PdAuAgIn (No. 119), (100) biaxial strain, ε = -3.6% / optB86b-vdW / N(E) within ~0.2 eV of E_F: 0.354 states/eV per atom / mean Fermi velocity ⟨v_F⟩: 10.13 10⁵ m/s
orthorhombic SrCuO2, 7.5 GPa / DFT-r2SCAN / N(E) within ~0.2 eV of E_F: 0.164 states/eV per atom